a free-standing (011) film of 8 cation layers cut from polar orthorhombic (Pca21) HfO2, polar axis c, at -3% biaxial strain, bare / LDA on r²SCAN+rVV10 geometries (remark: not checked against measurements; includes the effect of the field from its faces' net charge; it may have no barrier to the lower form; only metastable) / slab excess energy over the equally strained bulk, divided by the combined area of both faces: 2.404 J/m2 / energy difference ΔE relative to the undeformed monoclinic (P21/c) bulk crystal: 743.4 meV per cation